DFT results

formula  space group  method  result  experiment
Ruddlesden-Popper SrLa₂Al₂O₇  No. 139  PBEsol  D_calc 6.18 g/cm3; signed distance to the hull of all other phases (positive above) 9 meV/atom  -
Fe₃Co₄Ga  No. 229  r2SCAN  D_calc 8.56 g/cm3; signed distance to the hull of all other phases (positive above) 20 meV/atom; cohesion energy 4.69 eV atom⁻¹; density of states at the Fermi level 0.18 per eV per atom  -
As₂TeS₂  No. 12  rev-vdW-DF2  D_calc 4.71 g/cm3; signed distance to the hull of all other phases (positive above) 18 meV/atom  -
FeTaO₄  No. 109  r2SCAN+U  D_calc 7.47 g/cm3; signed distance to the hull of all other phases (positive above) 19 meV/atom  -
ScBO₃  No. 63  r2SCAN  D_calc 3.63 g/cm3; signed distance to the hull of all other phases (positive above) 28 meV/atom; cohesion energy 6.99 eV atom⁻¹  ScBO3 (calcite, R-3c): density 3.47 g/cm³ (X-ray)
CdBeSi2N4  I-4  r2SCAN  D_calc 4.80 g/cm3; signed distance to the hull of all other phases (positive above) 180 meV/atom; cohesion energy 5.06 eV atom⁻¹  -
ilmenite-type NaNbO₃  No. 148  r2SCAN  D_calc 4.25 g/cm3; signed distance to the hull of all other phases (positive above) -49 meV/atom; cohesion energy 5.95 eV atom⁻¹  NaNbO3 (orthorhombic, Pbcm): density 4.55 g/cm³
KCaSiO3(OH)  P21  r2SCAN+rVV10  D_calc 2.86 g/cm3; signed distance to the hull of all other phases (positive above) 18 meV/atom; cohesion energy 5.36 eV atom⁻¹  -
In5As3S3  Cm  r2SCAN+rVV10  D_calc 4.92 g/cm3; signed distance to the hull of all other phases (positive above) 38 meV/atom; cohesion energy 3.39 eV atom⁻¹  -
Nb₂FeB₂  No. 127  r2SCAN  D_calc 7.65 g/cm3; signed distance to the hull of all other phases (positive above) 18 meV/atom; cohesion energy 6.63 eV atom⁻¹; density of states at the Fermi level 0.32 per eV per atom  -
VNiAs  Pnma  PBEsol  D_calc 8.12 g/cm3; signed distance to the hull of all other phases (positive above) -15 meV/atom; density of states at the Fermi level 0.52 per eV per atom  -
LiMnO₂  No. 59  r2SCAN+U  D_calc 4.23 g/cm3; signed distance to the hull of all other phases (positive above) 10 meV/atom  density 4.2 g/cm³ (orthorhombic)
AlSiP3  Pnma  r2SCAN  D_calc 2.76 g/cm3; signed distance to the hull of all other phases (positive above) 12 meV/atom; cohesion energy 4.06 eV atom⁻¹  -
Fe₃Rh₄Ga  No. 123  r2SCAN  D_calc 10.06 g/cm3; signed distance to the hull of all other phases (positive above) 1 meV/atom; cohesion energy 5.22 eV atom⁻¹; density of states at the Fermi level 0.64 per eV per atom  -
Ba₂ZnSe₃  No. 62  r2SCAN+rVV10  D_calc 5.42 g/cm3; signed distance to the hull of all other phases (positive above) -17 meV/atom; cohesion energy 4.26 eV atom⁻¹  -
Mn₅B₆  No. 65  revTPSS  D_calc 6.47 g/cm3; density of states at the Fermi level 0.39 per eV per atom  -